Calculated properties

BN (space group F-43m), +2% biaxial strain in the (111) plane
functional: PBE0
theoretical band gap: 6.48 eV
expt.: unstrained BN (cubic, F-43m): band gap 6.5 eV

tetragonal O₄SbV (space group No. 88)
functional: SCAN
theoretical band gap: 1.31 eV

hexagonal Au₅Cd (space group No. 189), in the unit cell of Au₅Zn
functional: HSE06 hybrid DFT
theoretical band gap: 0.00 eV

FeRh6Pd (space group Pmm2)
functional: HISS
remark: not the ground state
theoretical band gap: 0.00 eV

trigonal AsIn₆P₄Sb (space group No. 156)
functional: PBEsol+D3(BJ)
theoretical band gap: 0.00 eV

trigonal Pb₂Po₂S₃Sc₂ (space group No. 164)
functional: MS0
theoretical band gap: 0.00 eV

Ga5BP4Sb2 (space group Pmm2)
functional: DFT (PBEsol)
theoretical band gap: 0.00 eV

rhombohedral Nb₂O₈Sr₃ (space group No. 166)
functional: SG4
theoretical band gap: 4.22 eV

monoclinic CuHg₃Mg₂O₆ (space group No. 12)
functional: DFT (PBEsol)
theoretical band gap: 0.00 eV

γ''-NbNi₃ (space group No. 139), -2% strain applied along the [001] axis
functional: DFT (PBEsol)
theoretical band gap: 0.00 eV

orthorhombic Ag₅Au₅Pt₂ (space group No. 47), -2% strain applied along the [010] axis
functional: DFT (PBEsol)
theoretical band gap: 0.00 eV

trigonal C₃N₃Nb₅W (space group No. 156)
functional: HSE06 hybrid DFT
theoretical band gap: 0.00 eV

hexagonal Si₂V
functional: PBEsol+DMFT
theoretical band gap: 0.00 eV
expt.: band gap 0 eV (a metal, no gap)

tetragonal AlMo₂Ni₃ (space group No. 123)
functional: HSE06 hybrid DFT
theoretical band gap: 0.00 eV

tetragonal Pd₆TaZn (space group No. 123), pressurized to 12 GPa
functional: HSE12s
theoretical band gap: 0.00 eV

ZrAuIn (space group F-43m)
functional: SCAN
theoretical band gap: 0.74 eV

cubic Au₄BaSn (space group No. 216)
functional: r2SCAN meta-GGA
theoretical band gap: 0.00 eV

hexagonal TeZn (space group No. 181)
functional: SG4
theoretical band gap: 0.52 eV
expt.: TeZn (F-43m): band gap 2.26 eV (298 K)

rhombohedral Ba₃O₉Sc₄ (space group No. 148)
functional: PBEsol0
theoretical band gap: 5.82 eV

monoclinic Br₃C₂N (space group No. 14), pressurized to 1.5 GPa
functional: GW (G₀W₀@r2SCAN)
theoretical band gap: 5.87 eV

A15 CoV₃, (110) in-plane biaxial strain of +2%
functional: HSE06 hybrid DFT
theoretical band gap: 0.00 eV

trigonal S₄Sn₂Te₂Zr (space group No. 164)
functional: HSE06 hybrid DFT
theoretical band gap: 0.00 eV

cubic Cu₆GeO₈ (space group No. 225), pressurized to 6 GPa
functional: revTPSS
theoretical band gap: 0.00 eV

rhombohedral BaO₈Se₂Tl₂ (space group No. 166)
functional: HISS+SOC
theoretical band gap: 5.91 eV